First-principles data

With r²SCAN, we obtain for Pd2Si (space group Pnma) an a-axis resistivity at 300 K of 18 μΩ-cm, a b-axis resistivity at 300 K of 16 μΩ-cm and a ρ (I ∥ c) at 300 K of 20 μΩ-cm. In experiments on Pd2Si (Fe2P type, P-62m), the resistivity is 18.9 μΩ cm (single crystal, in the basal plane, 298 K) and the resistivity is 13.7 μΩ cm (single crystal, along c, 298 K).
With r²SCAN + spin-orbit coupling, we obtain for Bi$_{2}$Ca$_{2}$Ba$_{2}$Se (space group I4/mmm, no. 139) (remark: The undoped crystal's own electrons and holes change the coefficient by 10 μV/K or more up to 10¹⁸ per cm³ at 600 K and up to 10¹⁹ at 900 K, and the second set's often at heavier doping and lower temperature too. Those values hang on the gap, and on giving electrons and holes the same relaxation time. r2SCAN usually makes a gap too narrow. HSE06 gives these bands a gap of 0.45 eV) a S$_{undoped}$(300 K) of 52 μV K⁻¹, a S$_{undoped}$(600 K) of 20 μV K⁻¹ and a S$_{undoped}$(900 K) of 13 μV K⁻¹.